Relaxed structures from a DFT study of interstitial O in Ga3AlAs4 (P-43m)

They can include metastable forms and reference structures, such as a clean host or a free molecule. Learned potentials proposed many of the starting structures, and made any amorphous part.

A periodic cell (Al12As48Ga36O), relaxed in r2SCAN with forces of up to 0.19 eV/Å left:
97
Lattice="5.6712 11.3425 5.6712 5.6712 5.6712 -11.3425 -5.6712 11.3425 -5.6712" pbc="T T T"
Ga 0.01 14.196 -14.185
Ga 2.978 17.05 -14.015
As 1.427 15.621 -12.752
As 4.256 12.769 -12.75
Al 0.016 11.357 -11.339
Ga 2.84 14.189 -11.334
Al 0.012 17.025 -11.328
Ga 2.862 19.863 -11.309
As 4.249 9.933 -9.932
As 1.425 12.765 -9.92
As -1.414 15.608 -9.92
As 4.277 15.599 -9.925
As 1.433 18.439 -9.913
As 4.273 21.288 -9.905
Ga 0 8.523 -8.494
Ga 5.626 8.552 -8.455
Ga 2.836 11.345 -8.499
Ga -0.018 14.159 -8.509
Ga 5.676 14.171 -8.501
Ga 2.855 17.01 -8.508
Ga 0.012 19.862 -8.504
Ga 5.691 19.854 -8.5
Ga 2.852 22.7 -8.488
As 4.245 7.076 -7.08
As 1.414 9.942 -7.072
As 7.11 9.935 -7.067
As -1.443 12.76 -7.066
As 4.265 12.751 -7.081
As 1.434 15.569 -7.116
As 7.088 15.593 -7.088
As 4.271 18.435 -7.09
As 9.902 18.426 -7.092
As 1.435 21.275 -7.079
As 7.097 21.277 -7.079
As 4.27 24.123 -7.075
Ga 2.838 2.844 -5.661
Al 0.007 5.677 -5.659
Ga 2.83 8.507 -5.668
Al 5.677 11.339 -5.659
Al -0.007 11.359 -5.656
Ga 2.849 14.178 -5.668
Ga 8.484 14.156 -5.669
Al 0.07 17.028 -5.719
Al 5.679 17.015 -5.672
Ga 8.497 19.842 -5.663
Ga 2.879 19.875 -5.67
Ga -2.693 14.327 -5.64
O -4.411 11.826 -5.137
As 4.256 9.923 -4.256
As -1.447 9.958 -4.251
As 4.271 15.598 -4.252
As 1.48 18.398 -4.315
As 1.415 7.097 -4.245
As 7.086 12.745 -4.245
As 1.43 12.765 -4.248
As 9.88 15.568 -4.25
As -1.297 15.697 -4.216
As 7.076 18.437 -4.245
As 4.275 21.3 -4.243
As -3.918 13.045 -3.964
Ga -0.025 8.52 -2.85
Ga -0.01 19.743 -2.946
Ga 0.015 2.82 -2.811
Ga -2.827 5.678 -2.829
Ga 2.835 5.677 -2.829
Ga 2.848 11.345 -2.83
Ga 0.064 14.206 -2.809
Ga 5.68 14.176 -2.832
Ga -2.825 17.026 -2.827
Ga 2.872 17.025 -2.828
Ga 8.491 17.012 -2.836
Ga 2.801 22.67 -2.819
As 1.373 21.128 -1.56
As 1.43 4.257 -1.392
As 4.274 7.087 -1.424
As 1.417 9.92 -1.432
As 4.266 12.761 -1.41
As 1.462 15.624 -1.389
As 7.084 15.599 -1.406
As -1.414 18.428 -1.416
As 4.268 18.447 -1.395
As -1.295 12.807 -1.31
Al 0.008 5.681 0.006
Ga 2.836 8.499 -0.024
Al 0.071 11.334 0.047
Al 5.676 11.336 0.004
Ga 2.867 14.185 0.021
Al 0.01 17.024 0.006
Ga 2.801 19.872 -0.015
As 1.426 7.09 1.418
As 4.249 9.906 1.395
As 1.453 12.767 1.44
As 7.088 12.759 1.418
As 4.279 15.603 1.442
As 1.422 18.439 1.422
Ga 2.843 11.331 2.833
Al 5.557 11.129 5.481

A periodic cell (Al12As48Ga36O, charge -2), relaxed in r2SCAN:
97
Lattice="5.6712 11.3425 5.6712 5.6712 5.6712 -11.3425 -5.6712 11.3425 -5.6712" pbc="T T T"
As 1.415 18.438 -15.579
Ga 2.84 11.379 -14.171
Ga 2.838 17.024 -14.17
As 1.414 15.601 -12.757
As 4.253 18.431 -12.751
Al 5.643 11.294 -11.308
Al -0.003 11.363 -11.329
Ga 2.841 14.18 -11.329
Al 0.003 17.021 -11.337
Ga 2.856 19.877 -11.327
Al 5.672 22.655 -11.338
As 4.163 9.853 -10.013
As 1.421 12.76 -9.909
As -1.416 15.601 -9.924
As 4.26 15.597 -9.906
As 1.414 18.437 -9.943
As 4.299 21.238 -9.891
As 7.072 24.112 -9.93
Ga 5.628 8.554 -8.546
Ga 2.869 11.294 -8.533
Ga 8.504 11.347 -8.495
Ga 5.663 14.092 -8.523
Ga -0.001 14.171 -8.495
Ga 2.792 17.006 -8.504
Ga 0.006 19.848 -8.505
Ga 2.851 22.657 -8.518
Ga 5.657 25.522 -8.504
Ga 2.844 5.664 -8.443
Ga -0.027 8.523 -8.422
Ga 5.75 19.728 -8.384
Ga 8.263 17.214 -8.238
As 4.278 7.1 -7.074
As 7.081 9.919 -7.096
As 1.417 9.953 -7.063
As 4.232 12.729 -7.083
As -1.418 12.752 -7.078
As 7.077 15.406 -7.086
As 1.405 15.58 -7.075
As 4.12 18.437 -7.081
As 1.4 21.287 -7.089
As 7.077 21.355 -7.094
As 4.244 24.104 -7.083
O 7.081 18.321 -6.983
Al 5.983 17.296 -5.952
Ga 8.262 19.585 -5.863
Ga 2.834 8.503 -5.666
Al -5.638 11.328 -5.657
Al 5.68 11.338 -5.672
Ga 8.52 14.104 -5.659
Ga -2.836 14.174 -5.664
Al 0.006 17.012 -5.663
Ga 2.778 19.855 -5.659
Al 0.016 11.362 -5.647
Ga 2.901 14.224 -5.636
As 4.377 15.726 -4.384
As 1.416 7.083 -4.253
As -1.414 9.934 -4.25
As 4.251 9.931 -4.251
As 1.434 12.792 -4.251
As 9.906 15.604 -4.257
As 7.083 12.742 -4.232
As -1.417 15.596 -4.246
As 1.393 18.436 -4.233
As 4.253 21.26 -4.249
As 7.065 18.438 -4.062
Ga 5.641 14.229 -2.896
Ga 2.886 16.984 -2.901
Ga -0.049 19.888 -2.873
Ga 0.048 2.84 -2.847
Ga 2.852 5.683 -2.82
Ga 0.013 8.51 -2.826
Ga 2.838 11.357 -2.825
Ga 0.012 14.181 -2.817
Ga 2.832 22.674 -2.829
As 1.429 4.27 -1.415
As -1.395 7.097 -1.4
As 4.266 7.099 -1.405
As 1.431 9.921 -1.416
As 4.281 12.777 -1.436
As 1.445 15.617 -1.437
As 7.08 15.579 -1.399
As -1.385 18.417 -1.419
As 4.232 18.411 -1.388
As 1.42 21.251 -1.417
Ga 2.882 8.54 0.042
Al 0.002 11.33 -0.011
Al 5.629 11.309 0.019
Ga 2.845 14.175 -0.033
Ga 8.5 14.168 0.005
Al 5.667 16.999 0.013
Ga 2.83 19.843 0.008
As 1.408 12.773 1.334
As 1.426 7.061 1.379
As 7.091 12.74 1.4
As 4.244 15.592 1.433
As 4.17 10.019 1.489
As 4.383 12.765 4.258

A periodic cell (Al12As48Ga36O, charge -2), relaxed in r2SCAN:
97
Lattice="5.6712 11.3425 5.6712 5.6712 5.6712 -11.3425 -5.6712 11.3425 -5.6712" pbc="T T T"
As 1.379 18.414 -15.599
Ga 2.835 11.358 -14.174
As 4.257 12.766 -12.755
As 1.416 15.59 -12.762
As 4.258 18.412 -12.745
As 4.226 24.078 -12.696
Ga 2.83 19.839 -11.357
Ga 2.826 8.516 -11.324
Al 5.654 11.337 -11.333
Al 0.013 11.366 -11.316
Ga 2.847 14.182 -11.325
Al 0.004 17.009 -11.34
Al 5.665 22.681 -11.324
As 4.241 9.925 -9.91
As 7.02 12.739 -9.899
As 1.414 12.793 -9.902
As -1.407 15.575 -9.947
As 4.227 15.624 -9.899
As 1.435 18.423 -9.939
As 7.061 18.448 -9.939
As 4.245 21.259 -9.922
Ga 2.827 5.671 -8.494
Ga -0.007 8.509 -8.495
Ga 5.67 8.504 -8.485
Ga 2.835 11.358 -8.494
Ga 5.637 14.176 -8.506
Ga 8.483 17.079 -8.481
Ga 5.666 19.851 -8.509
Ga 2.823 22.662 -8.498
Ga 5.665 25.514 -8.51
Ga 0.021 14.224 -8.437
Ga 2.763 16.977 -8.437
As 4.244 7.084 -7.076
As 1.409 9.938 -7.081
As 7.072 9.932 -7.076
As -1.429 12.745 -7.093
As 4.223 12.791 -7.064
As 7.09 15.593 -7.093
As 4.27 18.422 -7.104
As 9.929 18.449 -7.05
As 1.401 21.252 -7.073
As 7.08 21.285 -7.081
As 4.254 24.088 -7.092
As 1.27 15.719 -6.949
Al -0.007 5.678 -5.662
Ga 2.826 8.506 -5.66
Al -0.014 11.349 -5.654
Al 5.643 11.345 -5.677
Ga -2.846 14.141 -5.659
Ga 2.762 14.229 -5.69
Al 5.672 17.004 -5.672
Ga 2.906 19.864 -5.676
Ga 2.844 25.51 -5.674
Ga 8.499 14.167 -5.647
Al -0.278 17.348 -5.394
O -1.257 18.504 -4.414
As 1.382 7.1 -4.26
As 4.225 9.958 -4.258
As 4.265 15.582 -4.262
As -1.424 9.922 -4.25
As 1.423 12.749 -4.246
As 7.073 12.744 -4.246
As -1.448 15.51 -4.231
As 9.914 15.607 -4.248
As 1.618 18.422 -4.25
As 7.075 18.432 -4.249
As 4.268 21.304 -4.239
Ga -0.205 19.61 -3.109
Ga 2.814 5.649 -2.909
Ga 5.674 8.519 -2.903
Ga -2.816 17.016 -2.858
Ga 0.001 2.837 -2.823
Ga 0.026 8.554 -2.79
Ga -2.839 11.345 -2.84
Ga 2.779 11.302 -2.78
Ga -0.009 14.142 -2.834
Ga 5.664 14.168 -2.844
Ga 2.903 16.997 -2.807
Ga 2.788 22.648 -2.79
As 4.245 7.075 -1.62
As 1.318 21.189 -1.498
As 1.423 4.261 -1.412
As 4.247 12.766 -1.43
As 1.408 15.602 -1.424
As 7.075 15.593 -1.41
As 4.26 18.444 -1.382
As 1.481 9.841 -1.311
Al 0.012 11.299 -0.013
Al 5.67 11.378 0.001
Ga 2.83 14.177 -0.003
Ga 2.792 19.903 -0.029
Al 0.024 22.637 -0.026
Ga 3.108 8.271 0.203
As 4.235 10.082 1.439
As 7.097 12.768 1.421
As 4.248 15.601 1.422
As 1.419 18.439 1.409

A periodic cell (Al12As48Ga36O, charge -2), relaxed in r2SCAN with forces of up to 0.11 eV/Å left:
97
Lattice="5.6712 11.3425 5.6712 5.6712 5.6712 -11.3425 -5.6712 11.3425 -5.6712" pbc="T T T"
Ga 0.022 14.189 -14.181
As 1.433 15.605 -12.77
As 4.239 24.1 -12.738
Al 0.011 17.016 -11.352
Ga 2.835 19.852 -11.365
Ga -2.823 14.181 -11.337
Ga 2.854 14.174 -11.347
As 1.417 12.747 -9.957
As 4.282 15.591 -9.951
As 1.452 18.405 -9.979
As 4.253 9.924 -9.924
As 7.077 12.754 -9.905
As -1.411 15.607 -9.917
As 4.254 21.268 -9.919
Ga 2.84 5.686 -8.504
Ga 5.689 8.514 -8.493
Ga 2.833 11.35 -8.504
Ga 0.012 14.146 -8.509
Ga 5.661 14.163 -8.502
Ga 2.838 16.989 -8.507
Ga 5.693 19.838 -8.506
Ga 2.866 22.754 -8.526
Ga 0.202 19.613 -8.226
As 4.258 7.096 -7.085
As 1.422 9.928 -7.092
As 7.118 9.954 -7.114
As -1.423 12.749 -7.096
As 4.267 12.746 -7.076
As 1.439 15.527 -7.118
As 7.091 15.592 -7.094
As 4.302 18.407 -7.118
As 9.92 18.413 -7.083
As 7.094 21.281 -7.094
As 1.443 21.432 -7.111
As 4.294 24.123 -7.079
O 1.216 18.548 -6.879
Al 0.263 17.352 -5.93
Ga 2.555 19.616 -5.862
Al 0.007 5.679 -5.673
Ga -2.824 8.51 -5.676
Al 5.66 11.3 -5.656
Al -5.647 11.365 -5.653
Al 0.016 11.354 -5.68
Ga 2.832 14.154 -5.679
Ga 8.5 14.181 -5.67
Al 5.682 17.017 -5.678
Ga 8.503 19.845 -5.673
Ga 2.882 8.558 -5.647
Ga -2.768 14.23 -5.646
Al 5.645 22.639 -5.64
As -1.276 15.72 -4.391
As 1.41 7.106 -4.294
As -1.412 9.942 -4.26
As -4.233 12.797 -4.256
As 7.076 12.776 -4.275
As 4.245 15.609 -4.258
As 9.933 15.611 -4.258
As 7.081 18.439 -4.252
As 4.175 21.183 -4.349
As 4.364 9.84 -4.19
As 1.431 12.75 -4.248
As 1.428 18.416 -4.037
Ga 2.752 5.649 -2.863
Ga 2.895 11.299 -2.891
Ga -0.014 14.227 -2.904
Ga -2.764 16.981 -2.9
Ga 5.646 19.901 -2.873
Ga 2.884 22.644 -2.877
Ga -2.823 5.667 -2.844
Ga 0.009 8.509 -2.846
Ga -2.822 11.366 -2.834
Ga 5.667 14.181 -2.84
Ga 2.866 16.998 -2.753
Ga -0.001 19.862 -2.763
As 1.393 4.231 -1.408
As -1.404 7.085 -1.427
As 4.043 7.064 -1.433
As 1.416 9.955 -1.448
As -1.393 12.796 -1.442
As 4.245 12.765 -1.425
As 1.413 15.58 -1.399
As 7.092 15.602 -1.418
As 4.294 18.448 -1.405
As 1.432 21.306 -1.4
Al 0.004 5.668 0.006
Ga 2.772 8.514 -0.001
Al 0.002 11.349 -0.032
Al 5.676 11.378 -0.001
Ga 2.829 14.162 -0.004
Al 0 17.006 0.002
As 4.272 9.907 1.4
As 1.426 12.745 1.406
As 7.094 12.766 1.429
As 4.263 15.587 1.406
As 1.424 18.432 1.407
Ga 2.844 11.317 2.822
Ga 5.668 14.159 2.849

A periodic cell (Al12As48Ga36O), relaxed in r2SCAN with forces of up to 0.15 eV/Å left:
97
Lattice="5.6712 11.3425 5.6712 5.6712 5.6712 -11.3425 -5.6712 11.3425 -5.6712" pbc="T T T"
As 1.374 18.447 -15.545
Ga 2.832 17.024 -14.163
As 1.414 15.598 -12.76
As 4.261 18.437 -12.751
Al 0.037 11.388 -11.351
Al 5.631 5.727 -11.27
Ga 2.831 8.516 -11.342
Ga 2.854 14.197 -11.339
Al -0.004 17.009 -11.345
Ga 2.839 19.857 -11.343
As 4.249 9.938 -9.924
As 1.437 12.786 -9.933
As -1.436 15.592 -9.95
As 4.265 15.616 -9.919
As 1.416 18.433 -9.941
As 4.257 21.275 -9.928
Ga 2.828 5.684 -8.499
Ga 0.021 8.529 -8.498
Ga 5.666 8.547 -8.472
Ga -2.828 11.383 -8.495
Ga 2.843 11.36 -8.504
Ga -0.005 14.176 -8.525
Ga 5.68 14.18 -8.509
Ga 2.831 17.027 -8.507
Ga -0.016 19.815 -8.51
Ga 5.678 19.854 -8.508
Ga 2.824 22.667 -8.504
Ga 5.665 25.523 -8.507
As 4.255 7.1 -7.079
As 1.43 9.946 -7.081
As 7.106 9.962 -7.08
As -1.409 12.774 -7.078
As 4.266 12.772 -7.083
As 1.417 15.585 -7.117
As 7.09 15.599 -7.087
As 4.259 18.441 -7.083
As 9.909 18.431 -7.091
As 1.407 21.244 -7.079
As 7.089 21.285 -7.091
As 4.247 24.097 -7.097
Al -0.227 16.861 -5.857
Ga 2.837 8.512 -5.663
Al 0.005 11.348 -5.665
Al 5.672 11.346 -5.664
Ga -2.903 14.127 -5.675
Ga 2.827 14.178 -5.676
Ga 8.506 14.163 -5.673
Al 5.674 17.017 -5.67
Ga 2.948 19.95 -5.664
Ga -2.822 8.527 -5.636
O 0.341 18.115 -4.862
As 1.364 7.111 -4.296
As 4.261 9.929 -4.251
As 1.426 12.759 -4.254
As 7.084 12.758 -4.252
As -1.491 15.512 -4.281
As 4.251 15.601 -4.261
As 7.08 18.443 -4.257
As -1.405 9.947 -4.232
As 9.903 15.597 -4.246
As 4.322 21.354 -4.231
As 1.683 18.768 -3.946
Ga 2.741 5.651 -2.93
Ga -0.012 14.167 -2.857
Ga -2.81 17.017 -2.866
Ga -2.833 5.684 -2.836
Ga 0.01 8.52 -2.816
Ga 2.843 11.338 -2.828
Ga 5.67 14.175 -2.837
Ga 2.893 16.994 -2.779
Ga 0.037 20.02 -2.657
As 4.142 7.04 -1.557
As 1.39 4.242 -1.438
As -1.409 7.097 -1.411
As 1.441 9.925 -1.396
As 4.26 12.759 -1.412
As 1.401 15.599 -1.433
As 7.075 15.609 -1.421
As -1.391 18.445 -1.428
As 4.275 18.467 -1.398
As 1.456 21.407 -1.285
Al 0.002 5.665 -0.004
Ga 2.872 8.456 -0.013
Al 0.01 11.342 0
Al 5.671 11.329 0.008
Ga 2.826 14.176 -0.01
Ga 8.497 14.169 -0.015
Al 0.003 17.021 -0.002
Al 5.655 17.02 -0.009
As 1.417 7.087 1.409
As 4.276 9.9 1.424
As 1.418 12.764 1.414
As 7.075 12.763 1.41
As 4.237 15.608 1.401
As 1.413 18.441 1.412
Ga 2.837 11.327 2.822
Ga 5.645 14.175 2.825

A periodic cell (Al6As24Ga18O), relaxed in r2SCAN with forces of up to 0.40 eV/Å left:
49
Lattice="-5.6712 -5.6712 5.6712 -5.6712 5.6712 5.6712 -5.6712 0 -11.3425" pbc="T T T"
As -7.237 -1.337 -9.764
Ga -8.614 0.04 -8.39
As -7.036 1.396 -7.079
Ga -8.534 -2.774 -5.657
Ga -8.397 2.79 -5.658
Al -5.65 0.002 -5.644
As -9.957 1.501 -4.252
As -9.94 -4.182 -4.229
As -7.111 -1.374 -4.236
Ga -11.349 -2.777 -2.807
Ga -5.69 -2.808 -2.838
Ga -2.828 0.045 -2.81
Ga -8.544 0.064 -2.838
Ga -11.377 2.919 -2.821
As -7.116 -4.202 -1.407
As -9.948 -1.351 -1.398
As -4.259 -1.393 -1.442
As -7.097 1.449 -1.414
As -12.768 1.479 -1.388
As -9.917 4.279 -1.397
Ga -8.533 -2.784 0.014
Al -11.362 0.05 0.023
Al -5.689 -0.01 -0.042
Ga -8.5 2.866 0.014
Al -0.25 0.173 0.214
As -4.244 1.366 1.338
As -9.927 -4.22 1.43
As -12.771 -1.372 1.44
As -7.113 -1.361 1.425
As -9.934 1.46 1.426
As -7.085 4.289 1.433
Ga -5.651 2.756 2.699
Ga -11.351 -2.802 2.848
Ga -5.698 -2.773 2.844
Ga -14.206 0.044 2.852
Ga -8.513 0.064 2.863
As -7.137 -4.142 4.266
As -4.342 -1.371 4.329
As -9.964 -1.34 4.261
As -7.085 1.502 4.266
O -5.306 4.458 5.08
Ga -8.555 -2.751 5.669
Al -11.375 0.06 5.684
Al -5.72 0.069 5.711
Ga -8.497 2.931 5.693
As -7.118 -1.365 7.115
As -9.953 1.495 7.077
Ga -8.504 0.127 8.485
As -9.67 -1.67 9.66

A periodic cell (Al6As24Ga18O), relaxed in HSE06 with forces of up to 0.20 eV/Å left:
49
Lattice="-5.6712 -5.6712 5.6712 -5.6712 5.6712 5.6712 -5.6712 0 -11.3425" pbc="T T T"
As -7.113 1.435 -7.073
As -9.926 -1.406 -7.049
Al -11.353 0.011 -5.652
Al -5.632 0.073 -5.68
Ga -8.56 2.865 -5.67
Ga -8.373 -2.676 -5.635
As -6.991 -1.301 -4.209
As -9.94 1.43 -4.237
As -9.611 -3.963 -3.962
Ga -2.86 0.02 -2.851
Ga -11.387 -2.773 -2.777
Ga -5.642 -2.815 -2.817
Ga -14.205 -0.004 -2.783
Ga -8.507 0.041 -2.815
Ga -11.364 2.843 -2.831
As -9.915 -1.378 -1.381
As -4.237 -1.413 -1.411
As -12.77 1.435 -1.372
As -7.092 1.443 -1.4
As -9.934 4.284 -1.42
As -6.995 -4.201 -1.304
Ga -8.481 -2.788 0.042
Al -11.344 0.028 0.036
Al -5.678 -0.013 -0.023
Ga -8.528 2.857 0.002
O -15.804 0.512 0.554
As -9.92 -4.2 1.418
As -12.794 -1.378 1.427
As -1.477 -1.448 1.432
As -9.92 1.431 1.437
As -4.252 1.372 1.371
As -7.11 4.249 1.424
As -7.066 -1.387 1.453
Ga -11.368 -2.808 2.834
Ga -2.858 0.003 2.846
Ga -5.697 2.747 2.755
Ga -5.665 -2.839 2.866
Ga -8.515 0.004 2.862
Ga -14.052 0.04 2.996
As -4.31 4.135 4.138
As -7.132 -4.243 4.236
As -9.941 -1.41 4.269
As -7.101 1.412 4.264
Al -5.819 5.478 5.494
Ga -8.52 -2.828 5.679
Al -11.316 -0.011 5.735
Ga -8.537 2.809 5.691
As -7.106 -1.395 7.104
As -9.928 1.406 7.132

A periodic cell (Al6As24Ga18O, charge -2), relaxed in HSE06 with forces of up to 0.21 eV/Å left:
49
Lattice="-5.6712 -5.6712 5.6712 -5.6712 5.6712 5.6712 -5.6712 0 -11.3425" pbc="T T T"
As -7.083 1.397 -7.123
As -9.845 -1.495 -7.016
Al -11.302 -0.044 -5.698
Al -5.644 -0.014 -5.709
Ga -8.518 2.753 -5.685
Ga -8.28 -3.062 -5.48
As -4.233 1.394 -4.266
As -10.046 -4.236 -4.245
As -7.101 -1.299 -4.241
As -9.947 1.393 -4.249
Ga -11.302 2.897 -2.86
Ga -11.335 -2.765 -2.775
Ga -8.568 -0.015 -2.765
Ga -2.868 -0.043 -2.812
Ga -5.663 2.754 -2.825
As -12.752 1.423 -1.588
As -4.336 -1.486 -1.491
As -9.854 4.328 -1.487
As -15.578 -1.411 -1.409
As -7.081 1.39 -1.382
As -7.108 -4.233 -1.307
As -10.064 -1.282 -1.279
Ga -8.572 -2.765 -0.004
Al -5.634 -0.038 -0.011
Al -0.036 0.011 -0.021
Ga -8.487 2.89 -0.041
Al -11.639 0.299 0.297
As -12.761 -1.584 1.415
As -7.066 -1.431 1.422
As -1.429 -1.406 1.392
O -12.706 1.357 1.358
As -9.756 1.421 1.414
As -4.254 1.412 1.42
As -7.068 4.262 1.43
Ga -13.971 0.182 2.618
Ga -11.531 2.616 2.611
Ga -5.665 2.832 2.849
Ga -5.63 -2.802 2.86
Ga -8.437 -0.002 2.854
Ga -2.87 -0.041 2.853
As -7.096 -4.249 4.213
As -9.932 -1.415 4.234
As -7.064 1.419 4.299
Ga -8.537 2.879 5.633
Ga -8.514 -2.848 5.653
Al -11.339 0.007 5.688
As -7.089 -1.431 7.058
As -9.929 1.435 7.066
Ga -8.518 -0.005 8.439

A periodic cell (Al6As24Ga18O, charge -1, net moment 1 μB), relaxed in HSE06 with forces of up to 0.19 eV/Å left:
49
Lattice="-5.6712 -5.6712 5.6712 -5.6712 5.6712 5.6712 -5.6712 0 -11.3425" pbc="T T T"
As -7.091 1.419 -7.115
As -9.88 -1.48 -7.035
Al -11.335 -5.643 -5.677
Al -11.322 -0.038 -5.677
Al -5.704 0.024 -5.654
Ga -8.517 2.801 -5.677
Ga -8.321 -2.943 -5.597
As -9.961 1.417 -4.259
As -4.259 1.421 -4.25
As -9.914 -4.257 -4.232
As -7.149 -1.289 -4.203
Ga -11.387 2.848 -2.886
Ga -11.316 -2.801 -2.809
Ga -8.595 0.037 -2.764
Ga -2.879 -0.026 -2.818
Ga -5.698 2.807 -2.839
As -12.81 1.368 -1.592
As -4.327 -1.469 -1.468
As -7.148 -4.258 -1.381
As -7.091 1.413 -1.389
As -9.988 4.234 -1.395
As -10.035 -1.321 -1.31
Ga -8.556 -2.798 -0.004
Al -5.661 -0.024 -0.005
Ga -8.487 2.868 -0.009
Al -11.524 0.206 0.154
O -12.112 1.567 1.16
As -12.8 -1.48 1.428
As -7.067 -1.446 1.423
As -1.438 -1.382 1.381
As -4.27 1.398 1.43
As -7.086 4.272 1.432
As -9.72 1.395 1.48
Ga -11.485 2.712 2.683
Ga -5.682 2.83 2.84
Ga -5.645 -2.838 2.855
Ga -8.433 -0.082 2.919
Ga -14.193 -0.043 2.855
Ga -2.865 -0.027 2.857
As -7.099 -4.268 4.233
As -4.257 4.255 4.249
As -9.954 -1.442 4.274
As -7.067 1.413 4.292
Ga -8.533 2.864 5.64
Ga -8.518 -2.875 5.667
Al -11.373 0.018 5.667
As -9.95 1.426 7.045
As -7.089 -1.455 7.058
Ga -8.557 -0.037 8.405

A periodic cell (Al6As24Ga18O, charge +2), relaxed in HSE06 with forces of up to 0.44 eV/Å left:
49
Lattice="-5.6712 -5.6712 5.6712 -5.6712 5.6712 5.6712 -5.6712 0 -11.3425" pbc="T T T"
As -7.177 1.377 -7.047
Ga -8.301 -2.579 -5.867
Al -5.596 0.074 -5.697
Ga -8.549 2.882 -5.65
O -10.95 -4.296 -4.273
As -6.959 -1.352 -4.263
As -9.918 1.403 -4.256
As -9.137 -4.211 -4.225
Ga -11.62 -2.87 -2.886
Ga -8.472 -0.006 -2.873
Ga -11.318 2.847 -2.87
Ga -2.826 -0.033 -2.839
Ga -5.611 2.772 -2.827
As -9.868 -1.576 -1.585
As -4.245 -1.418 -1.413
As -12.691 1.376 -1.435
As -7.071 1.392 -1.425
As -9.924 4.231 -1.404
As -15.65 -1.26 -1.244
Al -11.244 -0.085 -0.084
Ga -8.46 -2.859 -0.02
Al -5.654 0.014 0.018
Ga -8.459 2.816 0.002
Al -0.215 0.149 0.17
As -9.856 -4.256 1.406
As -12.636 -1.492 1.364
As -7.081 -1.413 1.397
As -9.877 1.363 1.358
As -7.069 4.253 1.427
As -1.485 -1.449 1.466
As -4.284 1.467 1.466
Ga -5.719 -2.866 2.82
Ga -8.489 -0.017 2.83
Ga -2.917 -0.014 2.843
Ga -11.248 2.813 2.786
Ga -5.677 2.904 2.927
Ga -13.933 -0.239 2.999
As -7.153 -4.229 4.249
As -9.938 -1.409 4.234
As -4.354 -1.41 4.255
As -12.657 1.439 4.258
As -7.1 1.422 4.26
Ga -8.575 -2.823 5.659
Al -11.309 -0.029 5.696
Al -5.71 0.031 5.7
Ga -8.528 2.817 5.668
As -7.191 -1.361 7.068
As -9.939 1.425 7.105
Ga -8.574 0.03 8.563

A periodic cell (Al6As24Ga18O, charge +1, net moment 1 μB), relaxed in HSE06 with forces of up to 0.17 eV/Å left:
49
Lattice="-5.6712 -5.6712 5.6712 -5.6712 5.6712 5.6712 -5.6712 0 -11.3425" pbc="T T T"
As -7.136 1.414 -7.06
As -9.929 -1.43 -7.039
Ga -8.292 -2.656 -5.684
Al -5.614 0.095 -5.679
Ga -8.579 2.85 -5.678
Al -11.352 0.002 -5.648
O -10.173 -5.077 -5.047
As -6.975 -1.282 -4.211
As -9.942 1.419 -4.243
As -9.615 -3.882 -3.943
Ga -11.362 2.833 -2.852
Ga -5.621 -2.799 -2.839
Ga -8.51 0.045 -2.823
Ga -2.852 0.009 -2.841
Ga -5.679 2.842 -2.829
Ga -11.439 -2.737 -2.692
As -7.028 -4.171 -1.356
As -9.909 -1.358 -1.367
As -4.24 -1.412 -1.405
As -12.764 1.42 -1.401
As -7.092 1.436 -1.408
As -9.956 4.274 -1.422
Al -11.342 0.044 0.033
Al -5.678 -0.01 -0.018
Ga -8.514 2.847 -0.001
Ga -8.49 -2.774 0.052
As -9.899 -4.204 1.424
As -1.481 -1.46 1.436
As -12.768 -1.417 1.391
As -9.918 1.431 1.432
As -4.257 1.376 1.385
As -7.114 4.253 1.417
As -7.062 -1.388 1.453
Ga -2.862 -0.009 2.838
Ga -5.705 2.755 2.767
Ga -5.676 -2.842 2.864
Ga -8.511 0.005 2.855
Ga -13.995 -0.09 3.008
As -7.13 -4.245 4.242
As -4.316 4.153 4.158
As -9.936 -1.414 4.257
As -7.097 1.4 4.27
Al -5.821 5.493 5.522
Ga -8.523 -2.837 5.681
Al -11.328 -0.028 5.712
Ga -8.532 2.805 5.678
As -7.109 -1.403 7.106
As -9.946 1.418 7.11
Ga -8.561 -0.004 8.541

A periodic cell (Al6As24Ga18O), relaxed in DD-RSH-CAM with forces of up to 0.25 eV/Å left:
49
Lattice="-5.6712 -5.6712 5.6712 -5.6712 5.6712 5.6712 -5.6712 0 -11.3425" pbc="T T T"
As -7.115 1.433 -7.065
As -9.931 -1.405 -7.047
Al -11.354 0.01 -5.651
Al -5.63 0.074 -5.68
Ga -8.562 2.869 -5.668
Ga -8.374 -2.675 -5.634
As -6.987 -1.298 -4.21
As -9.944 1.427 -4.24
As -9.619 -3.976 -3.976
Ga -11.394 -2.781 -2.784
Ga -5.642 -2.819 -2.821
Ga -14.204 -0.001 -2.778
Ga -8.508 0.04 -2.816
Ga -2.857 0.023 -2.846
Ga -11.366 2.842 -2.83
As -9.919 -1.384 -1.387
As -4.239 -1.412 -1.411
As -12.767 1.432 -1.367
As -7.092 1.44 -1.397
As -9.939 4.285 -1.419
As -6.991 -4.202 -1.3
Ga -8.481 -2.786 0.042
Al -11.342 0.022 0.031
Al -5.677 -0.014 -0.026
Ga -8.53 2.859 0.002
O -15.797 0.51 0.553
As -9.92 -4.202 1.417
As -12.794 -1.375 1.423
As -1.47 -1.437 1.432
As -9.922 1.424 1.43
As -4.252 1.369 1.367
As -7.109 4.256 1.422
As -7.062 -1.382 1.451
Ga -11.372 -2.809 2.832
Ga -5.702 2.743 2.751
Ga -5.665 -2.838 2.865
Ga -8.516 0.003 2.863
Ga -2.859 0.005 2.85
Ga -14.053 0.041 2.997
As -4.313 4.135 4.136
As -7.124 -4.243 4.247
As -9.948 -1.409 4.269
As -7.099 1.41 4.27
Al -5.804 5.487 5.503
Ga -8.52 -2.823 5.68
Al -11.314 -0.01 5.736
Ga -8.534 2.814 5.692
As -7.108 -1.389 7.103
As -9.928 1.406 7.131
